Simulation summary

DFT (r2SCAN) predicts that Ge3Si5Sn2 (R3m) (pressure: 0.5 GPa) has a density of states within about 0.2 eV of the Fermi level of 0.177 states/eV per atom.
DFT-LDA gives beta-diniobium nitride a density of states within about 0.2 eV of the Fermi level of 0.393 states/eV per atom.
LDA (VWN) predicts that AuZn (Fd-3m) (fixed LiZn cell) has a density of states within about 0.2 eV of the Fermi level of 0.220 states/eV per atom and a mean Fermi velocity of 14.82 10⁵ m/s.
DFT (PBE) gives a sheet of WMoTe4 a density of states within about 0.2 eV of the Fermi level of 0.175 states/eV per atom.
DFT (r2SCAN) gives WC (P63mc) a density of states within about 0.2 eV of the Fermi level of 0.393 states/eV per atom.
DFT-LDA gives As2BIn4Sb3 (R3m) a density of states within about 0.2 eV of the Fermi level of 0.069 states/eV per atom.
DFT (r2SCAN) gives Bi2O6RuV (P4/mmm) (remark: doubtful: the run may have ended in a false, metastable or unconverged electronic or spin state) a density of states within about 0.2 eV of the Fermi level of 0.652 states/eV per atom and a largest spin moment on one atom of 0.001 μB.
MS2 predicts that MgAl (R-3m) has a density of states within about 0.2 eV of the Fermi level of 0.419 states/eV per atom and a mean Fermi velocity of 11.53 10⁵ m/s.
DFT (PBE) predicts that GeNi4Si3 (R3) has a density of states within about 0.2 eV of the Fermi level of 0.347 states/eV per atom.
r2SCAN+rVV10 predicts that Nb5Ta (P2/m) has a density of states within about 0.2 eV of the Fermi level of 1.309 states/eV per atom.
DFT-LDA predicts that BrHg2P (R3m) has a density of states within about 0.2 eV of the Fermi level of 0.114 states/eV per atom.
DFT (PBE) gives D019 InTi3 (P63/mmc) (remark: doubtful) a density of states within about 0.2 eV of the Fermi level of 0.868 states/eV per atom.